According to GW (G₀W₀@r²SCAN), Vac_Te (q = 0) (site 2 of 3) in Cd3 Mg1 Se1 Te3 (No. 160) (calculated in a cell of 32 atoms) has a theoretical widest DOS gap near the Fermi level E_F of 1.887 eV and a theoretical energy gap between occupied and unoccupied states of 1.887 eV.
According to r²SCAN+SOC, Vac_S (q = 0) (next to 1 Mo and 2 Zr) in a sheet of Mo1 S6 W1 Zr1 (27-atom cell, μ_i = μ_i(pure element)) has an E_form of 2.6 eV.